First-principles data

At the r²SCAN level, Ca16FeSi7O32 in P1 shows an incompressibility of 108 GPa.
According to r²SCAN, CaPdAs in Pnma has an incompressibility of 86 GPa.